Computed values

Formula; Theory; Result
O-covered Co(0001) under a strain of -4.5%; PET-MAD (a learned potential); "O adsorption energy at 1/4 ML -3.86 eV; O adsorption energy from 1/4 to 1/2 ML -2.81 eV; O adsorption energy from 1/2 to 1 ML -0.931 eV; upright O vibration at 1/4 ML 604 cm⁻¹"
O-covered Re(0001) under a strain of +2%; the mean of r2SCAN and BEEF-vdW; "O adsorption energy at 1/4 ML -3.70 eV; O adsorption energy from 1/4 to 1/2 ML -3.56 eV; O adsorption energy from 1/2 to 1 ML -3.08 eV; upright O vibration at 1/4 ML 523 cm⁻¹; energy of swapping the top two layers under oxygen 0.00 eV/atom"
O/Pt(1 ML)/Re/Ta(110); the mean of r2SCAN and BEEF-vdW; "O adsorption energy at 1/4 ML -1.63 eV; O adsorption energy from 1/4 to 1/2 ML -0.507 eV; O adsorption energy from 1/2 to 1 ML 0.495 eV; upright O vibration at 1/4 ML 407 cm⁻¹; energy of swapping the top two layers under oxygen -0.47 eV/atom"
oxygen on Li_ML/Au(111); PET-MAD (a learned potential); "O adsorption energy at 1/4 ML -4.64 eV; O adsorption energy from 1/4 to 1/2 ML -2.98 eV; O adsorption energy from 1/2 to 1 ML -1.82 eV; upright O vibration at 1/4 ML 331 cm⁻¹"
oxygen on a monolayer of Pt on Ag(111) at -3% strain; BEEF-vdW (Quantum ESPRESSO); "O adsorption energy at 1/4 ML -1.11 eV; O adsorption energy from 1/4 to 1/2 ML -0.369 eV; O adsorption energy from 1/2 to 1 ML 0.879 eV; change in work function at 1/4 ML -0.12 eV; upright O vibration at 1/4 ML 421 cm⁻¹"
O/Mo(110) adsorption system; r2SCAN (VASP); "O adsorption energy at 1/4 ML -4.31 eV; O adsorption energy from 1/4 to 1/2 ML -4.13 eV; O adsorption energy from 1/2 to 1 ML -3.51 eV; change in work function at 1/4 ML 0.095 eV"
oxygen on Ru(0001) at -2% strain; HSE06 (VASP); "O adsorption energy at 1/4 ML -2.77 eV; O adsorption energy from 1/4 to 1/2 ML -2.09 eV; O adsorption energy from 1/2 to 1 ML -1.54 eV; change in work function at 1/4 ML 0.49 eV"
oxygen on Pb(111) at +8% strain; PET-MAD (a learned potential); "O adsorption energy at 1/4 ML -2.55 eV; O adsorption energy from 1/4 to 1/2 ML -2.64 eV; O adsorption energy from 1/2 to 1 ML -2.57 eV; upright O vibration at 1/4 ML 223 cm⁻¹"